{"compound": "Cs6CaCl8", "space_group": "R-3", "method": "r2SCAN+rVV10", "average atomic basin volume of cesium from Bader analysis [Å³]": 37.3, "average atomic basin volume of calcium from Bader analysis [Å³]": 13.2, "average atomic basin volume of chlorine from Bader analysis [Å³]": 35.7}
{"compound": "Y2RuSn2", "space_group": "No. 72", "method": "r2SCAN", "average atomic basin volume of yttrium from Bader analysis [Å³]": 18.3, "average atomic basin volume of ruthenium from Bader analysis [Å³]": 23.1, "average atomic basin volume of tin from Bader analysis [Å³]": 32.8}
{"compound": "KRaAsS4", "space_group": "No. 11", "method": "r2SCAN+rVV10", "average atomic basin volume of potassium from Bader analysis [Å³]": 22.6, "average atomic basin volume of radium from Bader analysis [Å³]": 30.2, "average atomic basin volume of arsenic from Bader analysis [Å³]": 14.0, "average atomic basin volume of sulfur from Bader analysis [Å³]": 34.3}
{"compound": "Sr3Mn2WO9", "space_group": "No. 164", "method": "r2SCAN+U", "average atomic basin volume of strontium from Bader analysis [Å³]": 15.8, "average atomic basin volume of manganese from Bader analysis [Å³]": 7.5, "average atomic basin volume of tungsten from Bader analysis [Å³]": 8.2, "average atomic basin volume of oxygen from Bader analysis [Å³]": 12.6}